DFT results

Task: estimate the PET-OMat-S (machine-learned potential) result for In₂PAs in R3m (ε_biax = +1% in the (0001) plane).
Answer: energy relative to the unstrained cell 1.906 meV/atom and mean in-plane stress, positive in tension 1.095 GPa

Q: What does r2SCAN give for Al₂GeTe in I-42d ([100]–[001] shear strain: +2.25%)?
A: The energy relative to the unstrained cell is 1.749 meV/atom and the shear stress is 0.932 GPa.